Calculated properties

At the scalar-relativistic ωB97M-V level, an isolated pair of neutral Na and Sr atoms (lowest electronic state found, spin-unrestricted) (remark: unlike r2SCAN's) shows a Nα − Nβ at R = 0.8 Å of 1.
According to scalar-relativistic Hartree-Fock, the aluminum–cobalt neutral-atom pair in isolation (lowest electronic state found, spin-unrestricted) (remark: unlike r2SCAN's) has a Nα − Nβ at R = 0.5 Å of 2, a Nα − Nβ at R = 1.1 Å of 4, a Nα − Nβ at R = 1.2 Å of 4, a Nα − Nβ at R = 1.3 Å of 4 and a Nα − Nβ at R = 1.4 Å of 4.
At the scalar-relativistic r²SCAN level, an isolated Zr⁰–Zr⁰ atom pair (lowest electronic state found, spin-unrestricted) (remark: spin-contaminated, so the true ground state's may differ) shows a Nα − Nβ at R = 0.3 Å of 0.00, a Nα − Nβ at R = 1.3 Å of 0.00, a Nα − Nβ at R = 1.4 Å of 0.00, a Nα − Nβ at R = 1.5 Å of 0.00, a Nα − Nβ at R = 1.6 Å of 0.00 and a Nα − Nβ at R = 1.8 Å of 0.00.
At the scalar-relativistic ωB97M-V level, the strontium–platinum neutral-atom pair in isolation (lowest electronic state found, spin-unrestricted) (remark: unlike r2SCAN's) shows a Nα − Nβ at R = 0.45 Å of 2.
According to scalar-relativistic CCSD(T), an isolated pair of neutral Mo and Ba atoms (lowest electronic state found, spin-unrestricted) (remark: less sure, as one determinant describes the pair poorly; unlike r2SCAN's) has a Nα − Nβ at R = 2 Å of 2 and a Nα − Nβ at R = 2.2 Å of 2.
According to scalar-relativistic r²SCAN, the fluorine–krypton neutral-atom pair in isolation (lowest electronic state found, spin-unrestricted) has a Nα − Nβ at R = 1 Å of 1, a Nα − Nβ at R = 1.1 Å of 1, a Nα − Nβ at R = 1.2 Å of 1, a Nα − Nβ at R = 1.3 Å of 1, a Nα − Nβ at R = 1.4 Å of 1 and a Nα − Nβ at R = 1.5 Å of 1.
At the scalar-relativistic r²SCAN level, the magnesium–osmium neutral-atom pair in isolation (lowest electronic state found, spin-unrestricted) shows a Nα − Nβ at R = 0.6 Å of 0.00, a Nα − Nβ at R = 1 Å of 0.00, a Nα − Nβ at R = 1.1 Å of 0.00, a Nα − Nβ at R = 1.2 Å of 0.00, a Nα − Nβ at R = 1.3 Å of 0.00 and a Nα − Nβ at R = 1.4 Å of 2.
At the scalar-relativistic r²SCAN level, an isolated pair of neutral He and Ti atoms (lowest electronic state found, spin-unrestricted) shows a Nα − Nβ at R = 0.6 Å of 2, a Nα − Nβ at R = 0.7 Å of 2, a Nα − Nβ at R = 0.8 Å of 2, a Nα − Nβ at R = 0.9 Å of 2, a Nα − Nβ at R = 1 Å of 2 and a Nα − Nβ at R = 1.1 Å of 4.
According to scalar-relativistic Hartree-Fock, the gallium–osmium neutral-atom pair in isolation (lowest electronic state found, spin-unrestricted) (remark: unlike r2SCAN's) has a Nα − Nβ at R = 1.3 Å of 3.
According to scalar-relativistic r²SCAN, the iron–technetium neutral-atom pair in isolation (lowest electronic state found, spin-unrestricted) has a Nα − Nβ at R = 0.7 Å of 3, a Nα − Nβ at R = 0.8 Å of 3, a Nα − Nβ at R = 0.9 Å of 3, a Nα − Nβ at R = 1 Å of 3, a Nα − Nβ at R = 1.1 Å of 3 and a Nα − Nβ at R = 1.2 Å of 3.
According to scalar-relativistic r²SCAN, an isolated pair of neutral Ru and Cd atoms (lowest electronic state found, spin-unrestricted) has a Nα − Nβ at R = 0.8 Å of 2, a Nα − Nβ at R = 0.9 Å of 2, a Nα − Nβ at R = 1 Å of 2, a Nα − Nβ at R = 1.1 Å of 2, a Nα − Nβ at R = 1.3 Å of 0.00 and a Nα − Nβ at R = 1.4 Å of 0.00.
At the scalar-relativistic Hartree-Fock level, the molybdenum–thallium neutral-atom pair in isolation (lowest electronic state found, spin-unrestricted) (remark: unlike r2SCAN's) shows a Nα − Nβ at R = 0.7 Å of 3, a Nα − Nβ at R = 0.8 Å of 3, a Nα − Nβ at R = 0.9 Å of 3, a Nα − Nβ at R = 1 Å of 3, a Nα − Nβ at R = 1.1 Å of 3 and a Nα − Nβ at R = 1.2 Å of 3.
According to scalar-relativistic ωB97M-V, the copper–rhenium neutral-atom pair in isolation (lowest electronic state found, spin-unrestricted) (remark: unlike r2SCAN's) has a Nα − Nβ at R = 1.2 Å of 2, a Nα − Nβ at R = 2 Å of 4 and a Nα − Nβ at R = 2.2 Å of 4.
According to scalar-relativistic r²SCAN, the calcium–krypton neutral-atom pair in isolation (lowest electronic state found, spin-unrestricted) has a Nα − Nβ at R = 0.25 Å of 0.00, a Nα − Nβ at R = 0.3 Å of 0.00, a Nα − Nβ at R = 0.35 Å of 0.00, a Nα − Nβ at R = 0.4 Å of 0.00, a Nα − Nβ at R = 0.45 Å of 0.00 and a Nα − Nβ at R = 0.5 Å of 0.00.
According to scalar-relativistic CCSD(T), the sodium–indium neutral-atom pair in isolation (lowest electronic state found, spin-unrestricted) (remark: unlike r2SCAN's) has a Nα − Nβ at R = 0.4 Å of 0.00 and a Nα − Nβ at R = 2.6 Å of 0.00.
At the scalar-relativistic LDA level, the krypton–cesium neutral-atom pair in isolation (lowest electronic state found, spin-unrestricted) (remark: unlike r2SCAN's) shows a Nα − Nβ at R = 1.1 Å of 1.
At the scalar-relativistic CCSD(T) level, an isolated pair of neutral Ca and Te atoms (lowest electronic state found, spin-unrestricted) (remark: unlike r2SCAN's) shows a Nα − Nβ at R = 0.35 Å of 0.00, a Nα − Nβ at R = 1.3 Å of 0.00 and a Nα − Nβ at R = 1.4 Å of 0.00.
At the scalar-relativistic r²SCAN level, the molybdenum–xenon neutral-atom pair in isolation (lowest electronic state found, spin-unrestricted) shows a Nα − Nβ at R = 2.4 Å of 6, a Nα − Nβ at R = 2.6 Å of 6, a Nα − Nβ at R = 2.8 Å of 6, a Nα − Nβ at R = 3 Å of 6, a Nα − Nβ at R = 3.25 Å of 6 and a Nα − Nβ at R = 3.5 Å of 6.
At the scalar-relativistic r²SCAN level, the hydrogen–silver neutral-atom pair in isolation (lowest electronic state found, spin-unrestricted) shows a Nα − Nβ at R = 0.25 Å of 0.00, a Nα − Nβ at R = 0.3 Å of 0.00, a Nα − Nβ at R = 0.35 Å of 0.00, a Nα − Nβ at R = 0.4 Å of 0.00, a Nα − Nβ at R = 0.45 Å of 0.00 and a Nα − Nβ at R = 0.5 Å of 0.00.
According to scalar-relativistic r²SCAN, the technetium–cadmium neutral-atom pair in isolation (lowest electronic state found, spin-unrestricted) has a Nα − Nβ at R = 2.4 Å of 5 and a Nα − Nβ at R = 2.6 Å of 5.
At the scalar-relativistic r²SCAN level, the barium–lead neutral-atom pair in isolation (lowest electronic state found, spin-unrestricted) (remark: spin-contaminated, so the true ground state's may differ) shows a Nα − Nβ at R = 0.7 Å of 0.00 and a Nα − Nβ at R = 0.8 Å of 2.
At the scalar-relativistic r²SCAN level, the boron–vanadium neutral-atom pair in isolation (lowest electronic state found, spin-unrestricted) (remark: spin-contaminated, so the true ground state's may differ) shows a Nα − Nβ at R = 0.4 Å of 0.00, a Nα − Nβ at R = 0.45 Å of 0.00, a Nα − Nβ at R = 0.5 Å of 0.00, a Nα − Nβ at R = 0.6 Å of 0.00, a Nα − Nβ at R = 0.7 Å of 0.00 and a Nα − Nβ at R = 0.8 Å of 0.00.
At the scalar-relativistic LDA level, the rhodium–mercury neutral-atom pair in isolation (lowest electronic state found, spin-unrestricted) (remark: unlike r2SCAN's) shows a Nα − Nβ at R = 0.45 Å of 3, a Nα − Nβ at R = 1.1 Å of 3 and a Nα − Nβ at R = 2.6 Å of 1.
According to scalar-relativistic PBE0, the fluorine–magnesium neutral-atom pair in isolation (lowest electronic state found, spin-unrestricted) (remark: unlike r2SCAN's) has a Nα − Nβ at R = 0.4 Å of 1.